Relaxed structures from a DFT study of Mn on Zn's site in Zn2SnO4 (P4122)

They can include metastable forms and reference structures, such as a clean host or a free molecule. Learned potentials proposed many of the starting structures, and made any amorphous part.

A periodic cell (MnO64Sn16Zn31, charge +1, net moment 4 μB), relaxed in HSE06 with forces of up to 0.19 eV/Å left:
112
Lattice="6.133 6.133 -8.6148 6.133 -6.133 -8.6148 -6.133 6.133 -8.6148" pbc="T T T"
Zn 4.708 6.113 -23.702
O 4.543 3.203 -21.634
O 4.561 6.072 -21.616
Zn 6.131 4.748 -21.545
O 7.712 3.206 -21.446
Zn 4.574 7.681 -20.455
O 2.942 4.551 -19.478
Sn 7.564 3.073 -19.388
O 6.203 4.567 -19.443
O 2.916 1.58 -19.286
O 6.201 1.574 -19.328
O 9.053 1.588 -19.286
O 2.928 7.718 -19.288
Zn 4.593 4.592 -18.3
O 1.538 0.117 -17.254
O 7.704 0.065 -17.282
O 1.555 2.913 -17.305
O 7.722 2.937 -17.324
O 1.572 6.208 -17.281
O 1.587 9.071 -17.322
O 4.56 0.066 -17.18
O 10.728 0.121 -17.209
Sn 3.087 1.439 -17.231
Zn 6.132 1.373 -17.231
Sn 9.174 1.441 -17.234
O 4.559 6.209 -17.175
Sn 3.068 7.578 -17.224
O 4.54 2.935 -17.137
Zn 7.671 4.594 -16.162
Zn 1.557 4.604 -16.138
Zn 1.552 10.707 -16.147
O -0.048 1.571 -15.314
O 3.211 1.588 -15.179
O 9.349 1.581 -15.178
O 3.203 7.715 -15.164
Zn 4.755 -0.006 -15.068
O 6.063 1.574 -15.135
Sn -1.472 3.086 -15.086
Sn 4.7 3.075 -15.073
Zn -1.387 6.142 -15.078
Zn 4.749 6.138 -15.07
O -0.075 7.709 -15.127
Sn -1.444 9.199 -15.081
O 3.201 -1.588 -14.982
O 9.327 -1.584 -14.99
O -0.085 4.546 -15.036
O 3.203 4.55 -14.981
O 6.06 4.568 -15.019
O -0.089 10.706 -15.041
Zn 1.584 1.55 -14.016
Zn 7.68 1.552 -13.992
Zn 1.554 7.688 -13.999
O 4.55 -2.942 -12.998
O 4.559 -0.078 -12.969
O -1.583 3.184 -13.04
O 4.551 3.206 -13.015
O -1.576 6.053 -12.976
Sn 3.062 -1.443 -12.925
Zn 6.13 -1.388 -12.919
Sn 9.203 -1.441 -12.929
O 1.566 -0.067 -12.898
O 7.707 -0.08 -12.872
O 1.581 3.191 -12.851
Zn 0.001 4.745 -12.929
Sn 3.068 4.69 -12.922
Zn 6.133 4.747 -12.917
O 1.572 6.055 -12.878
O 4.565 6.065 -12.95
O 7.714 -2.948 -12.805
O 7.721 3.202 -12.828
Zn -1.548 7.685 -11.856
Zn 4.576 1.555 -11.848
Zn 4.547 7.683 -11.833
O 2.927 -1.582 -10.866
O -3.196 4.548 -10.859
O 2.931 4.546 -10.865
Sn 7.603 -3.05 -10.759
O 6.216 -1.589 -10.811
Zn 1.382 0.005 -10.778
Zn 7.517 0.009 -10.769
Sn 1.44 3.063 -10.782
Sn 7.574 3.066 -10.767
O 0.072 4.554 -10.833
O 6.22 4.574 -10.807
Zn 1.377 6.128 -10.779
O 0.07 1.572 -10.726
O 2.927 1.584 -10.682
O 6.206 1.576 -10.721
O 6.178 -4.563 -10.534
Zn 4.573 -1.529 -9.709
Zn -1.541 4.565 -9.689
Zn 4.58 4.576 -9.701
O 1.572 0.078 -8.673
O 1.582 2.929 -8.719
Mn 6.133 -4.669 -8.617
O 4.559 0.074 -8.567
Zn -0.002 1.389 -8.616
Sn 3.066 1.446 -8.62
Zn 6.132 1.39 -8.616
O 4.571 -3.218 -8.54
O -1.583 2.93 -8.515
O 4.544 2.94 -8.527
Zn 1.539 4.564 -7.544
O 3.202 1.585 -6.558
O -0.072 1.572 -6.506
Sn -1.443 3.061 -6.452
O 3.188 -1.581 -6.37
O -0.075 4.553 -6.4
Zn 1.557 1.547 -5.391
Sn 3.061 -1.441 -4.305
O 1.571 -0.062 -4.231
Zn 1.423 -0.02 -2.144

A periodic cell (MnO64Sn16Zn31, charge +3), relaxed in HSE06 with forces of up to 0.13 eV/Å left:
112
Lattice="6.133 6.133 -8.6148 6.133 -6.133 -8.6148 -6.133 6.133 -8.6148" pbc="T T T"
O 5.994 4.624 -23.647
Zn 4.648 6.112 -23.602
O 4.53 3.195 -21.619
O 4.549 6.063 -21.572
Sn 3.055 4.675 -21.513
Zn 6.119 4.741 -21.509
O 7.701 3.207 -21.437
Sn 7.554 3.076 -19.378
O 2.937 4.53 -19.446
O 6.204 4.568 -19.429
O 2.831 1.526 -19.261
O 6.193 1.569 -19.301
O 9.056 1.579 -19.282
O 2.925 7.721 -19.286
Zn 4.601 4.614 -18.289
O 7.766 0.057 -17.274
O 10.92 0.197 -17.287
Sn 9.183 1.467 -17.25
O 1.457 2.825 -17.287
O 7.753 2.94 -17.315
O 1.57 6.205 -17.288
O 1.585 9.086 -17.324
O 4.497 0.057 -17.188
O 1.343 0.198 -17.174
Zn 6.131 1.339 -17.231
Sn 3.081 1.468 -17.211
O 4.561 6.217 -17.172
Sn 3.067 7.577 -17.222
O 4.511 2.941 -17.147
Zn 1.559 4.633 -16.115
Zn 1.512 10.608 -16.064
O 0.012 1.619 -15.46
O 9.432 1.527 -15.201
O 3.207 1.578 -15.179
O 6.071 1.569 -15.161
O 3.196 7.721 -15.163
Zn 4.749 -0.006 -15.065
Sn -1.461 3.116 -15.11
Sn 4.709 3.077 -15.085
Zn 4.753 6.146 -15.085
Zn -1.376 6.164 -15.076
O -0.071 7.738 -15.13
Sn -1.462 9.201 -15.074
O 3.177 -1.585 -14.981
O 6.045 -1.57 -15.021
O 9.323 -1.571 -14.972
O 3.204 4.539 -14.986
O -0.077 4.553 -15.037
O 6.06 4.568 -15.034
Zn 7.668 1.535 -13.987
Zn 1.552 7.686 -13.998
Zn 1.685 1.557 -13.934
O -1.566 3.166 -13.069
O 4.545 -2.934 -13.006
O 4.549 -0.074 -12.976
O 4.563 3.207 -13.026
Zn 6.145 4.742 -12.953
O -1.573 6.049 -12.985
O 4.579 6.064 -12.955
Sn 3.055 -1.44 -12.918
Zn 6.122 -1.385 -12.929
O 1.552 -0.069 -12.893
O 7.705 -0.085 -12.863
Zn 0.008 4.747 -12.919
Sn 3.076 4.694 -12.929
O 1.581 6.059 -12.871
O 7.696 -2.967 -12.778
O 1.586 3.199 -12.842
O 7.734 3.195 -12.843
Zn -1.537 7.668 -11.861
Zn 4.444 7.69 -11.914
Zn -1.552 1.555 -11.816
Zn 4.579 1.553 -11.85
O 2.926 -1.593 -10.861
O 2.954 4.548 -10.866
O -3.193 4.561 -10.877
O 6.208 -1.58 -10.811
Zn 1.378 0.012 -10.763
Zn 7.506 0.032 -10.772
Sn 1.447 3.065 -10.766
Sn 7.592 3.068 -10.773
O 0.085 4.563 -10.827
O 6.27 4.624 -10.815
Zn 1.382 6.127 -10.783
Sn 7.592 -3.017 -10.737
O 0.076 1.582 -10.722
O 2.935 1.588 -10.684
O 6.201 1.605 -10.717
O 6.118 -4.514 -10.386
Zn 4.619 4.477 -9.782
Zn 4.572 -1.501 -9.732
Zn -1.536 4.548 -9.701
O 1.571 0.085 -8.676
O 1.589 2.934 -8.71
Mn 6.132 -4.775 -8.617
O 4.674 -3.308 -8.561
O 4.561 0.071 -8.56
Zn -0.001 1.4 -8.616
Sn 3.065 1.444 -8.624
Zn 6.132 1.393 -8.616
O -1.591 2.934 -8.523
O 4.547 2.953 -8.524
Zn 1.53 -1.519 -7.558
Zn 1.533 4.547 -7.532
O 3.206 1.588 -6.561
O -0.078 1.582 -6.51
Sn -1.45 3.064 -6.467
O 3.194 -1.603 -6.402
Zn 1.55 1.555 -5.416
Sn 3.078 -1.458 -4.336
O 1.583 -0.07 -4.275
Zn 1.484 -0.021 -2.247

A periodic cell (MnO64Sn16Zn31, charge +3, net moment 2 μB), relaxed in HSE06:
112
Lattice="6.133 6.133 -8.6148 6.133 -6.133 -8.6148 -6.133 6.133 -8.6148" pbc="T T T"
Zn 4.719 6.125 -23.652
O 6.029 4.576 -23.643
O 4.534 3.196 -21.627
O 4.559 6.062 -21.59
Zn 6.129 4.734 -21.534
O 7.715 3.198 -21.437
Zn 4.572 7.679 -20.448
O 2.929 4.536 -19.459
Sn 7.573 3.071 -19.38
O 6.215 4.565 -19.434
O 2.884 1.57 -19.268
O 6.203 1.573 -19.296
O 9.065 1.582 -19.273
O 2.928 7.719 -19.274
Zn 4.602 4.566 -18.334
O 7.749 0.047 -17.275
O 1.423 2.833 -17.293
O 7.773 2.946 -17.317
O 1.598 6.197 -17.271
O 1.59 9.088 -17.318
O 4.514 0.048 -17.188
O 1.396 0.204 -17.222
O 10.868 0.203 -17.241
Zn 6.132 1.339 -17.231
Sn 3.073 1.441 -17.227
Sn 9.191 1.439 -17.235
O 4.611 6.235 -17.199
Sn 3.053 7.603 -17.222
O 4.491 2.949 -17.147
Zn 1.542 4.611 -16.1
Zn 7.664 4.573 -16.136
Zn 1.519 10.699 -16.111
O -0.036 1.573 -15.312
O 3.199 1.584 -15.188
O 6.061 1.574 -15.167
O 9.38 1.568 -15.193
O 3.213 7.71 -15.176
Zn 4.743 -0.001 -15.067
Sn -1.453 3.08 -15.063
Sn 4.693 3.072 -15.084
Zn -1.39 6.149 -15.063
O -0.073 7.711 -15.147
Sn -1.449 9.195 -15.07
O 9.338 -1.573 -14.992
O -0.089 4.556 -15.028
O 3.207 4.561 -14.995
O 6.048 4.568 -15.031
Zn 4.76 6.149 -15.031
Zn 1.595 1.547 -14.004
Zn 7.676 1.55 -14.007
Zn 1.55 7.686 -13.997
O 4.547 -2.937 -12.993
O 4.551 -0.075 -12.976
O -1.577 3.184 -13.027
O 4.548 3.199 -13.026
O -1.58 6.059 -12.971
Sn 3.058 -1.445 -12.921
Zn 6.13 -1.371 -12.93
Sn 9.197 -1.447 -12.921
O 1.561 -0.072 -12.898
O 7.712 -0.074 -12.876
O 1.583 3.195 -12.855
Sn 3.072 4.688 -12.925
Zn 6.135 4.734 -12.93
Zn 0 4.761 -12.917
O 1.58 6.057 -12.871
O 4.569 6.06 -12.945
O 7.707 -2.948 -12.82
O 7.729 3.197 -12.837
Zn 4.58 1.553 -11.85
Zn -1.545 7.683 -11.841
Zn 4.535 7.683 -11.843
O 2.927 -1.576 -10.854
O 2.94 4.535 -10.856
O -3.209 4.561 -10.857
Sn 7.584 -3.052 -10.784
O 6.222 -1.576 -10.819
Zn 1.372 0.013 -10.806
Zn 7.522 0.018 -10.785
Sn 1.442 3.061 -10.8
Sn 7.578 3.063 -10.779
O 0.084 4.558 -10.824
O 6.232 4.576 -10.82
Zn 1.387 6.13 -10.78
O 0.07 1.575 -10.718
O 2.919 1.578 -10.672
O 6.204 1.577 -10.701
O 6.167 -4.56 -10.535
Zn 4.589 -1.523 -9.747
Zn -1.54 4.565 -9.717
Zn 4.609 4.562 -9.735
O 1.521 0.1 -8.652
O 1.535 2.889 -8.703
Mn 6.132 -4.654 -8.616
O 4.708 -3.301 -8.554
O 4.543 0.061 -8.575
Zn 6.131 1.397 -8.617
Zn 0.004 1.467 -8.615
Sn 3.074 1.452 -8.625
O -1.542 2.894 -8.528
O 4.534 2.948 -8.53
Zn 1.537 4.565 -7.516
O 3.203 1.583 -6.572
O -0.076 1.576 -6.512
O 3.203 -1.599 -6.389
Sn -1.443 3.064 -6.433
O -2.943 4.537 -6.376
O -0.086 4.561 -6.409
Zn 1.558 1.546 -5.401
Sn 3.067 -1.446 -4.314
O 1.572 -0.071 -4.258
Zn 1.41 -0.007 -2.196

A periodic cell (MnO64Sn16Zn31, charge +3, net moment 4 μB), relaxed in HSE06 with forces of up to 0.10 eV/Å left:
112
Lattice="6.133 6.133 -8.6148 6.133 -6.133 -8.6148 -6.133 6.133 -8.6148" pbc="T T T"
O 6.03 4.582 -23.636
Zn 4.721 6.124 -23.646
O 4.533 3.2 -21.624
O 4.564 6.064 -21.578
Zn 6.131 4.729 -21.521
O 7.715 3.196 -21.437
Zn 4.541 7.677 -20.444
O 2.93 4.536 -19.464
Sn 7.577 3.06 -19.38
O 6.219 4.558 -19.427
O 2.882 1.573 -19.273
O 6.202 1.567 -19.3
O 9.069 1.573 -19.275
O 2.92 7.728 -19.285
Zn 4.602 4.585 -18.327
O 7.749 0.042 -17.276
O 1.424 2.838 -17.299
O 7.77 2.935 -17.319
O 1.605 6.204 -17.284
O 1.573 9.101 -17.33
O 4.516 0.061 -17.185
O 1.398 0.207 -17.227
O 10.869 0.2 -17.236
Zn 6.134 1.346 -17.231
Sn 3.074 1.447 -17.229
Sn 9.191 1.435 -17.233
O 4.613 6.266 -17.21
Zn 0.004 7.523 -17.233
Sn 3.052 7.622 -17.229
O 4.49 2.959 -17.146
Zn 1.537 4.625 -16.116
Zn 1.512 10.697 -16.12
O -0.033 1.569 -15.306
O 3.195 1.593 -15.188
O 6.061 1.574 -15.164
O 9.384 1.564 -15.188
O 3.209 7.711 -15.175
Zn 4.74 0.006 -15.067
Sn -1.45 3.078 -15.056
Sn 4.697 3.073 -15.085
Zn -1.373 6.141 -15.065
Zn 4.72 6.136 -15.051
O -0.068 7.711 -15.14
Sn -1.444 9.194 -15.072
O 3.172 -1.574 -14.983
O 9.338 -1.574 -14.992
O -0.077 4.545 -15.013
O 3.205 4.565 -14.998
O 6.047 4.575 -15.043
Zn 1.602 1.537 -13.994
Zn 7.676 1.549 -14.006
Zn 1.549 7.682 -13.995
O 4.551 -2.945 -13.018
O 4.548 -0.076 -12.977
O -1.574 3.175 -13.015
O 4.546 3.203 -13.028
O -1.575 6.053 -12.968
O 4.57 6.067 -12.967
Sn 3.057 -1.445 -12.918
Zn 6.127 -1.373 -12.935
Sn 9.195 -1.445 -12.922
O 1.557 -0.066 -12.862
O 7.71 -0.076 -12.878
Sn 3.074 4.686 -12.923
Zn 6.137 4.734 -12.946
Zn -0.001 4.753 -12.907
O 1.58 6.049 -12.868
O 7.704 -2.955 -12.833
O 1.58 3.181 -12.832
O 7.726 3.201 -12.843
Zn 4.579 1.552 -11.852
Zn 4.53 7.685 -11.852
Zn -1.545 7.682 -11.845
O 2.943 -1.598 -10.856
O 2.946 4.543 -10.851
O -3.217 4.57 -10.865
Sn 7.584 -3.051 -10.793
O 6.221 -1.58 -10.83
Zn 1.418 -0.025 -10.753
Zn 7.517 0.016 -10.781
Sn 1.46 3.07 -10.775
Sn 7.567 3.073 -10.781
O 0.085 4.545 -10.816
O 6.222 4.588 -10.832
Zn 1.381 6.13 -10.777
O 2.92 1.587 -10.67
O 6.201 1.581 -10.71
O 0.053 1.555 -10.649
O 6.166 -4.559 -10.541
Zn 4.599 -1.521 -9.733
Zn -1.554 4.574 -9.711
Zn 4.617 4.553 -9.723
O 1.571 0.077 -8.664
O 1.529 2.881 -8.695
Mn 6.132 -4.653 -8.616
O 4.58 0.053 -8.561
Zn 0.02 1.449 -8.608
Sn 3.085 1.41 -8.617
O 4.707 -3.302 -8.548
O -1.592 2.944 -8.525
O 4.518 2.949 -8.522
Zn 1.544 -1.543 -7.541
Zn 1.535 4.564 -7.515
O -0.078 1.574 -6.579
O 3.208 1.58 -6.563
Sn -1.467 3.084 -6.466
O 3.212 -1.604 -6.382
O -0.09 4.561 -6.411
Zn 1.567 1.545 -5.416
Sn 3.065 -1.442 -4.316
O 1.565 -0.063 -4.272
Zn 1.407 -0.004 -2.205

A periodic cell (MnO64Sn16Zn31, charge +2, net moment 3 μB), relaxed in DD-RSH-CAM with forces of up to 0.21 eV/Å left:
112
Lattice="6.133 6.133 -8.6148 6.133 -6.133 -8.6148 -6.133 6.133 -8.6148" pbc="T T T"
O 6.019 4.57 -23.636
Zn 4.714 6.121 -23.647
O 4.526 3.198 -21.635
O 4.552 6.046 -21.585
Zn 6.128 4.725 -21.519
O 7.721 3.203 -21.418
Zn 4.587 7.675 -20.435
O 2.922 4.524 -19.474
Sn 7.581 3.067 -19.372
O 6.226 4.554 -19.423
O 2.877 1.578 -19.254
O 6.22 1.576 -19.302
O 9.071 1.588 -19.27
O 2.924 7.726 -19.278
Zn 4.593 4.607 -18.3
O 7.758 0.073 -17.273
O 1.427 2.835 -17.307
O 7.78 2.941 -17.328
O 1.575 6.222 -17.282
O 1.59 9.084 -17.339
O 4.507 0.073 -17.189
O 1.397 0.227 -17.226
O 10.866 0.227 -17.237
Zn 6.132 1.36 -17.231
Sn 3.069 1.453 -17.223
Sn 9.194 1.453 -17.24
O 4.546 6.232 -17.181
Sn 3.061 7.59 -17.227
O 4.484 2.94 -17.134
Zn 1.538 4.643 -16.107
Zn 1.514 10.679 -16.115
O -0.05 1.578 -15.313
O 3.193 1.588 -15.193
O 6.044 1.576 -15.16
O 9.386 1.579 -15.208
O 3.197 7.727 -15.18
Zn 4.732 -0.007 -15.069
Sn -1.456 3.08 -15.059
Sn 4.683 3.068 -15.089
Zn -1.396 6.149 -15.072
Zn 4.737 6.141 -15.083
O -0.089 7.72 -15.127
Sn -1.455 9.196 -15.072
O 3.183 -1.588 -14.979
O 9.343 -1.576 -14.976
O -0.098 4.547 -15.022
O 3.194 4.534 -14.973
O 6.037 4.554 -15.039
Zn 1.603 1.542 -13.978
Zn 7.671 1.544 -14.002
Zn 1.549 7.685 -13.995
O 4.54 -2.937 -13.021
O 4.546 -0.092 -12.976
O -1.584 3.183 -13.036
O 4.542 3.202 -13.044
O -1.587 6.036 -12.968
O 4.56 6.039 -12.965
Sn 3.063 -1.455 -12.927
Sn 9.197 -1.456 -12.918
Zn 6.128 -1.388 -12.939
O 1.571 -0.093 -12.883
O 7.718 -0.096 -12.88
Zn 0.003 4.745 -12.909
Sn 3.068 4.678 -12.92
Zn 6.136 4.725 -12.943
O 1.585 6.041 -12.872
O 7.714 -2.95 -12.811
O 1.591 3.196 -12.826
O 7.737 3.198 -12.828
Zn 4.583 1.551 -11.852
Zn 4.528 7.675 -11.87
Zn -1.54 7.677 -11.846
O 2.937 -1.599 -10.875
O 2.948 4.544 -10.869
O -3.211 4.558 -10.871
Sn 7.587 -3.053 -10.789
O 6.229 -1.587 -10.825
Zn 1.394 0.008 -10.765
Zn 7.527 0.016 -10.776
Sn 1.457 3.067 -10.77
Sn 7.587 3.065 -10.776
O 0.096 4.555 -10.818
O 6.244 4.57 -10.826
Zn 1.399 6.126 -10.778
O 0.094 1.584 -10.718
O 2.934 1.594 -10.668
O 6.221 1.587 -10.72
O 6.181 -4.556 -10.534
Zn 4.592 -1.49 -9.741
Zn 4.617 4.546 -9.733
Zn -1.542 4.554 -9.697
O 1.585 0.099 -8.667
O 1.597 2.928 -8.724
Mn 6.132 -4.634 -8.616
O 4.555 0.089 -8.565
Zn -0.001 1.4 -8.616
Zn 6.132 1.406 -8.616
Sn 3.07 1.457 -8.62
O 4.703 -3.298 -8.54
O -1.599 2.928 -8.508
O 4.54 2.951 -8.509
Zn 1.538 -1.525 -7.547
Zn 1.54 4.554 -7.535
O 3.206 1.593 -6.57
O -0.097 1.585 -6.514
Sn -1.459 3.068 -6.462
O 3.208 -1.609 -6.372
O -0.098 4.555 -6.415
Zn 1.544 1.542 -5.413
Sn 3.065 -1.456 -4.312
O 1.579 -0.086 -4.263
Zn 1.417 -0.012 -2.201

A periodic cell (MnO64Sn16Zn31, charge +1, net moment 2 μB), relaxed in DD-RSH-CAM with forces of up to 0.20 eV/Å left:
112
Lattice="6.133 6.133 -8.6148 6.133 -6.133 -8.6148 -6.133 6.133 -8.6148" pbc="T T T"
Zn 4.729 6.127 -23.684
O 4.529 3.2 -21.64
O 4.553 6.046 -21.593
Zn 6.131 4.734 -21.532
O 7.721 3.203 -21.429
Zn 4.584 7.675 -20.446
O 2.928 4.529 -19.479
Sn 7.581 3.069 -19.382
O 6.226 4.555 -19.43
O 2.9 1.585 -19.265
O 6.219 1.58 -19.318
O 9.062 1.591 -19.279
O 2.927 7.726 -19.276
Zn 4.591 4.598 -18.303
O 7.737 0.08 -17.276
O 1.486 2.863 -17.313
O 7.758 2.936 -17.332
O 1.579 6.219 -17.28
O 1.594 9.079 -17.335
O 4.528 0.079 -17.186
O 1.466 0.182 -17.236
O 10.8 0.184 -17.227
Sn 3.067 1.447 -17.221
Zn 6.132 1.379 -17.231
Sn 9.198 1.449 -17.241
O 4.55 6.228 -17.18
Sn 3.064 7.587 -17.227
O 4.506 2.936 -17.131
Zn 1.542 4.599 -16.14
Zn 1.527 10.721 -16.148
O -0.06 1.584 -15.253
O 3.201 1.591 -15.183
O 9.364 1.585 -15.196
O 3.199 7.726 -15.179
Zn 4.733 -0.001 -15.071
O 6.045 1.58 -15.145
Sn -1.456 3.075 -15.066
Sn 4.683 3.068 -15.081
Zn -1.399 6.14 -15.075
Zn 4.734 6.138 -15.078
O -0.092 7.715 -15.129
Sn -1.454 9.198 -15.076
O 3.191 -1.591 -14.975
O 9.339 -1.581 -14.977
O -0.097 4.547 -15.028
O 3.196 4.535 -14.975
O 6.038 4.555 -15.032
O -0.105 10.696 -15.028
Zn 1.568 1.547 -13.999
Zn 7.681 1.546 -14.005
Zn 1.548 7.682 -14
O 4.538 -2.935 -13.023
O 4.55 -0.092 -12.973
O -1.587 3.188 -13.032
O 4.543 3.203 -13.034
O -1.584 6.04 -12.971
O 4.558 6.045 -12.964
Sn 3.062 -1.451 -12.924
Sn 9.197 -1.453 -12.922
Zn 6.129 -1.392 -12.928
O 1.573 -0.088 -12.883
O 7.715 -0.093 -12.877
Zn 0.002 4.741 -12.919
Sn 3.069 4.682 -12.923
Zn 6.133 4.734 -12.929
O 1.581 6.041 -12.874
O 7.717 -2.945 -12.816
O 1.593 3.198 -12.824
O 7.734 3.2 -12.822
Zn 4.584 1.549 -11.848
Zn -1.551 7.679 -11.843
Zn 4.563 7.68 -11.848
O 2.935 -1.598 -10.873
O 2.94 4.542 -10.872
O -3.208 4.552 -10.87
Sn 7.587 -3.057 -10.782
O 6.227 -1.586 -10.82
Zn 1.397 0.005 -10.769
Zn 7.53 0.006 -10.772
Sn 1.454 3.065 -10.77
Sn 7.585 3.064 -10.771
O 0.096 4.554 -10.82
O 6.236 4.562 -10.819
Zn 1.397 6.132 -10.776
O 0.093 1.581 -10.721
O 2.932 1.593 -10.669
O 6.223 1.581 -10.719
O 6.191 -4.55 -10.595
Zn 4.589 -1.532 -9.708
Zn -1.542 4.567 -9.696
Zn 4.604 4.588 -9.7
O 1.58 0.095 -8.667
O 1.594 2.931 -8.722
Mn 6.131 -4.644 -8.616
O 4.552 0.087 -8.567
Zn -0.001 1.399 -8.616
Zn 6.132 1.397 -8.616
Sn 3.066 1.454 -8.622
O 4.642 -3.267 -8.534
O -1.596 2.93 -8.511
O 4.537 2.946 -8.512
Zn 1.539 -1.535 -7.544
Zn 1.54 4.568 -7.536
O 3.204 1.593 -6.572
O -0.095 1.581 -6.512
Sn -1.456 3.066 -6.462
O 3.203 -1.604 -6.368
O -0.098 4.555 -6.413
Zn 1.547 1.542 -5.402
Sn 3.066 -1.453 -4.31
O 1.578 -0.087 -4.255
Zn 1.402 -0.007 -2.163

A periodic cell (MnO64Sn16Zn31, charge +1, net moment 4 μB), relaxed in DD-RSH-CAM with forces of up to 0.14 eV/Å left:
112
Lattice="6.133 6.133 -8.6148 6.133 -6.133 -8.6148 -6.133 6.133 -8.6148" pbc="T T T"
Zn 4.7 6.117 -23.7
O 4.534 3.204 -21.644
O 4.553 6.053 -21.613
Zn 6.131 4.738 -21.545
O 7.719 3.207 -21.435
Zn 4.579 7.676 -20.455
O 2.938 4.54 -19.484
Sn 7.572 3.074 -19.388
O 6.22 4.562 -19.442
O 2.915 1.589 -19.272
O 6.218 1.581 -19.329
O 9.053 1.597 -19.275
O 2.928 7.724 -19.278
Zn 4.598 4.597 -18.3
O 1.552 0.125 -17.256
O 7.716 0.084 -17.28
O 1.548 2.897 -17.312
O 7.726 2.938 -17.336
O 1.578 6.222 -17.278
O 1.594 9.069 -17.333
O 4.56 0.081 -17.182
O 10.736 0.153 -17.214
Sn 3.09 1.441 -17.229
Zn 6.134 1.384 -17.231
Sn 9.174 1.456 -17.234
O 4.553 6.226 -17.177
Sn 3.068 7.585 -17.226
O 4.527 2.935 -17.127
Zn 1.55 4.608 -16.136
Zn 1.548 10.711 -16.147
O -0.064 1.58 -15.319
O 3.211 1.593 -15.188
O 9.35 1.588 -15.189
O 3.202 7.723 -15.176
Zn 4.745 -0.007 -15.068
O 6.046 1.581 -15.134
Sn -1.481 3.087 -15.091
Sn 4.689 3.072 -15.076
Zn -1.399 6.144 -15.078
Zn 4.737 6.138 -15.072
O -0.091 7.717 -15.126
Sn -1.453 9.2 -15.08
O 3.202 -1.598 -14.97
O 9.33 -1.589 -14.977
O -0.102 4.542 -15.037
O 3.201 4.542 -14.971
O 6.041 4.56 -15.022
O -0.105 10.701 -15.042
Zn 1.582 1.545 -14.014
Zn 7.674 1.546 -13.992
Zn 1.549 7.682 -13.998
O -1.59 3.184 -13.055
O 4.542 -2.941 -13.011
O 4.554 -0.096 -12.967
O 4.543 3.206 -13.028
O -1.583 6.036 -12.974
O 4.557 6.046 -12.951
Sn 3.063 -1.451 -12.925
Sn 9.201 -1.451 -12.926
Zn 6.13 -1.4 -12.919
O 1.574 -0.085 -12.898
O 7.713 -0.098 -12.872
Zn 0 4.734 -12.928
Sn 3.068 4.681 -12.923
Zn 6.133 4.736 -12.919
O 1.578 6.038 -12.879
O 7.721 -2.95 -12.793
O 1.589 3.192 -12.837
O 7.729 3.203 -12.818
Zn -1.543 7.679 -11.855
Zn 4.582 1.55 -11.849
Zn 4.548 7.677 -11.835
O 2.926 -1.588 -10.878
O -3.196 4.538 -10.871
O 2.932 4.538 -10.876
Sn 7.609 -3.052 -10.758
O 6.231 -1.595 -10.809
Zn 1.393 0.007 -10.777
Zn 7.528 0.008 -10.769
Sn 1.449 3.062 -10.781
Sn 7.585 3.063 -10.768
O 0.09 4.549 -10.831
O 6.237 4.565 -10.807
Zn 1.39 6.128 -10.778
O 0.086 1.579 -10.727
O 2.929 1.593 -10.67
O 6.222 1.581 -10.722
O 6.193 -4.559 -10.531
Zn 4.575 -1.519 -9.71
Zn -1.536 4.569 -9.689
Zn 4.588 4.584 -9.702
O 1.578 0.096 -8.671
O 1.59 2.931 -8.728
Mn 6.132 -4.656 -8.618
O 4.553 0.095 -8.569
Zn -0.001 1.401 -8.617
Zn 6.132 1.401 -8.616
Sn 3.064 1.457 -8.62
O 4.554 -3.208 -8.53
O -1.592 2.929 -8.505
O 4.537 2.944 -8.515
Zn 1.532 -1.533 -7.547
Zn 1.535 4.572 -7.543
O 3.203 1.595 -6.569
O -0.088 1.577 -6.506
Sn -1.45 3.059 -6.452
O 3.188 -1.587 -6.36
O -0.09 4.546 -6.401
Zn 1.552 1.541 -5.391
Sn 3.063 -1.451 -4.306
O 1.577 -0.081 -4.232
Zn 1.434 -0.022 -2.144
